Simulation summary

When a free-standing ZrO2 slab (parent phase: monoclinic P21/c, orientation: (011), cation layers: 8) (substitutional NH on O sites, 3 per side per 38 Å² cell) is calculated with r2SCAN+rVV10 (remark: not checked against measurements), the mean bond length of N bound to 4 cations (inside the film) is 2.13 Å and the mean Bader charge of N bound to 4 cations (inside the film) is -1.64 e.

We ran r2SCAN+rVV10 on a free-standing (011) film of 8 cation layers cut from monoclinic (P21/c) HfO2 (with 1 × (3 O replaced by 2 N) on each face per 37 Å² cell) (remark: not checked against measurements) and found that its mean bond length of N bound to 4 cations (inside the film) is 2.10 Å and its mean Bader charge of N bound to 4 cations (inside the film) is -1.64 e.

When a free-standing (001) film of 6 cation layers cut from monoclinic (P21/c) Hf0.5Zr0.5O2 (Hf and Zr in alternate planes, with 2 × (O replaced by NH) on each face per 27 Å² cell) is calculated with r2SCAN+rVV10 (remark: not checked against measurements; sensitive to the arrangement of H), the mean bond length of nitrogen with 4 cation neighbours on the face of lower vacuum level E_vac is 2.19 Å, the average Bader charge of N bonded to 4 cations at the surface with the lower vacuum level is -1.71 e, the avg. bond length of NH2 bound to 2 cations (lower-E_vac face) is 2.34 Å, the mean QTAIM charge of NH2 bonded to 2 cations at the surface with the lower vacuum energy level is -0.67 e, the mean bond length of oxygen with 2 cation neighbours on the face of lower vacuum level E_vac is 2.03 Å and the average Bader charge of O bonded to 2 cations at the surface with the lower vacuum level is -1.29 e.